- cubic terbium arsenide (TbAs) (space group Fm-3m): r2SCAN+rVV10 formation enthalpy -1.84 eV atom⁻¹; vs measured: formation enthalpy -75 kcal/mol, or -1.63 eV/atom (NaCl structure)
- tetragonal Pa₂Ni (space group I4/mcm): DFT-r2SCAN formation enthalpy -0.21 eV atom⁻¹
- trigonal Li₄B₃C (space group P-3m1): r2SCAN+rVV10 formation enthalpy -0.19 eV atom⁻¹
- CuBO2 (space group I-42d): DFT-HSE06 formation enthalpy -1.59 eV atom⁻¹
- orthorhombic lutetium disilicide (LuSi₂) (space group Cmcm): DFT-r2SCAN formation enthalpy -0.49 eV atom⁻¹
- monoclinic SbS₂ (space group C2/m): r2SCAN+rVV10 formation enthalpy -0.20 eV atom⁻¹
- orthorhombic CaSiP₂ (space group Fdd2): r2SCAN+rVV10 formation enthalpy -0.81 eV atom⁻¹
- tetragonal KHg₂Sn₂ (space group I4/mmm): DFT-PBE formation enthalpy -0.15 eV atom⁻¹
- Hf3ZrO4Se4 (space group R3): DFT-r2SCAN formation enthalpy -2.62 eV atom⁻¹
- tetragonal ZrNiH₄ (space group I4₁/a): r2SCAN+rVV10 formation enthalpy -0.25 eV atom⁻¹
- trigonal CdB₂₆N₂₆ (space group P321): r2SCAN+D4 formation enthalpy -1.33 eV atom⁻¹
- LiPt2Be (space group P4/mmm): DFT-r2SCAN formation enthalpy -0.71 eV atom⁻¹
- hexagonal Sr₂Cu₂I (space group P-6m2): DFT-r2SCAN formation enthalpy -0.67 eV atom⁻¹
- tetragonal Sc₂TiIrPt₂ (space group P4mm): DFT-PBEsol formation enthalpy -1.03 eV atom⁻¹
- rhombohedral Co₃CrO₄(OH)₄ (space group R3m): r2SCAN+rVV10 formation enthalpy -1.45 eV atom⁻¹
- tetragonal SrNiGe₃ (space group I4mm): DFT-r2SCAN formation enthalpy -0.46 eV atom⁻¹
- orthorhombic lithium hexafluorosilicate (Li₂SiF₆) (space group Immm): r2SCAN+rVV10 formation enthalpy -3.37 eV atom⁻¹; vs measured: Li2SiF6 (P321): formation enthalpy -688.9 kcal/mol, or -3.319 eV/atom (298 K)
- rhombohedral yttrium chloride (YCl₃) (space group R-3c): r2SCAN+rVV10 formation enthalpy -2.68 eV atom⁻¹; vs measured: YCl3 (C2/m): formation enthalpy -975 kJ/mol
- triclinic Sr₂ZrSi₃O₁₀ (space group P-1): DFT-r2SCAN formation enthalpy -3.25 eV atom⁻¹
- BaCuInS3 (space group Cmcm): DFT-r2SCAN formation enthalpy -1.21 eV atom⁻¹
- cubic TiNb₂Re (space group F-43m): DFT-r2SCAN formation enthalpy -0.19 eV atom⁻¹
- Li2HfWO6 (space group R3): DFT-r2SCAN formation enthalpy -2.79 eV atom⁻¹
- cubic perovskite BaMoO₃ (space group Pm-3m): DFT-PBEsol formation enthalpy -2.52 eV atom⁻¹; vs measured: formation enthalpy -2.558 eV/atom
- hexagonal TaNb₂GaB₄ (space group P-6m2): DFT-PBEsol formation enthalpy -0.73 eV atom⁻¹